Calculated properties

Al(CH3)2I adsorbed on the Mo(111) surface by rev-vdW-DF2 (remark: this method missed its lab check on binding energies; some starts fell apart, so it may be short-lived) => harmonic free energy of adsorption at 10 Pa and 200 °C -2.08 eV, harmonic free energy of adsorption at 10 Pa and 300 °C -1.78 eV, harmonic free energy of adsorption at 10 Pa and 400 °C -1.48 eV
Si2Cl6 adsorbed on Si-terminated tetragonal MoSi2(112) by r2SCAN+rVV10//rev-vdW-DF2 (remark: the same calculation in rev-vdW-DF2 missed its lab check on binding energies) => harmonic free energy of adsorption at 10 Pa and 200 °C 0.71 eV, harmonic free energy of adsorption at 10 Pa and 300 °C 0.97 eV, harmonic free energy of adsorption at 10 Pa and 400 °C 1.22 eV
CH3OH adsorbed on the Ru(0001) surface by rev-vdW-DF2 (remark: this method missed its lab check on binding energies) => harmonic free energy of adsorption at 10 Pa and 200 °C 0.42 eV, harmonic free energy of adsorption at 10 Pa and 300 °C 0.65 eV, harmonic free energy of adsorption at 10 Pa and 400 °C 0.88 eV
CHCOH adsorbed on the Ir(211) surface by RPBE//rev-vdW-DF2 (remark: the same calculation in rev-vdW-DF2 missed its lab check on binding energies) => harmonic free energy of adsorption at 10 Pa and 200 °C -1.63 eV, harmonic free energy of adsorption at 10 Pa and 300 °C -1.34 eV, harmonic free energy of adsorption at 10 Pa and 400 °C -1.05 eV
H2O adsorbed on Al-terminated θ-CuAl2(001) by rev-vdW-DF2 (remark: this method missed its lab check on binding energies) => harmonic free energy of adsorption at 10 Pa and 200 °C 0.52 eV, harmonic free energy of adsorption at 10 Pa and 300 °C 0.74 eV, harmonic free energy of adsorption at 10 Pa and 400 °C 0.96 eV
CH3C(CH3)O adsorbed on C49 TiSi2(021) with Si termination (a < c < b setting) by r2SCAN+rVV10//rev-vdW-DF2 (remark: the same calculation in rev-vdW-DF2 missed its lab check on binding energies; the surface itself rearranges) => harmonic free energy of adsorption at 10 Pa and 200 °C -0.12 eV, harmonic free energy of adsorption at 10 Pa and 300 °C 0.17 eV, harmonic free energy of adsorption at 10 Pa and 400 °C 0.46 eV
BH2F adsorbed on the Rh(211) surface by optB88-vdW//rev-vdW-DF2 (remark: the same calculation in rev-vdW-DF2 missed its lab check on binding energies; some starts fell apart, so it may be short-lived) => harmonic free energy of adsorption at 10 Pa and 200 °C -0.81 eV, harmonic free energy of adsorption at 10 Pa and 300 °C -0.57 eV, harmonic free energy of adsorption at 10 Pa and 400 °C -0.33 eV